Simulation summary

KSnH(100) surface (Ama2), thickness t = 9.3 Å by LDA → IP 3.31 eV